Computed values

formula, space group, method, result
C1 Mg1 N2, "Pnma, #62", r2SCAN+rVV10, density 2.56 g/cm³; energy above competing phases 27 meV/atom; cohesive energy 5.54 eV/atom
Nb3N2, P-31m, DFT-r2SCAN, density 8.22 g/cm³; energy above competing phases 76 meV/atom; cohesive energy 6.87 eV/atom; states at Fermi level 0.53 per eV per atom
Ba3 Ca1 Ge1 N4, "P-1, #2", DFT-r2SCAN, density 5.18 g/cm³; energy above competing phases 63 meV/atom; cohesive energy 4.19 eV/atom
Hf1 P2 Se6, "P-31c, #163", r2SCAN+rVV10, density 4.86 g/cm³; cohesive energy 3.91 eV/atom
Ag1 F6 Mn1, "P-1, #2", r2SCAN+U, density 4.53 g/cm³; energy above competing phases -54 meV/atom
Co1 O6 Rh3, "C2, #5", r2SCAN+U, density 7.38 g/cm³; energy above competing phases 46 meV/atom; states at Fermi level 0.37 per eV per atom
Ge1 O5 W1, "Ima2, #46", r2SCAN+rVV10, density 6.03 g/cm³; energy above competing phases 67 meV/atom; cohesive energy 5.90 eV/atom
SiS3, P21/c, r2SCAN+rVV10, density 2.10 g/cm³; energy above competing phases 92 meV/atom; cohesive energy 3.98 eV/atom